Compound	System	Functional	Remark	E_seg (best site, relative to the matching site in bulk CuAl2, negative if bound) [eV]
interstitial H at the Σ5 (310)[001] symmetric tilt grain boundary in θ-CuAl2	1.1 solute atoms per nm²	RPBE	not checked against measurements; may include another fault beside the boundary; the solute's site lies off the boundary plane	0.04